First-principles data

Calculations on gaseous MnEt(CO)5 (name: pentacarbonyl(ethyl)manganese) with ωB97M-V without VV10//ωB97X-D3(BJ) (remark: not checked against measurements) yield an orientationally averaged static electronic polarizability of 19.1 Å3. Calculations on gaseous Mg(NHMe)(NEtMe) (name: (ethylmethylamido)(methylamido)magnesium) with ωB97M-V without VV10//ωB97X-D3(BJ) (remark: not checked against measurements) yield an orientationally averaged static electronic polarizability of 14.2 Å3. Calculations on gaseous ZrH(vinyl)3 (name: hydridotrivinylzirconium) with ωB97M-V without VV10//ωB97X-D3(BJ) (remark: not checked against measurements) yield an orientationally averaged static electronic polarizability of 17.4 Å3.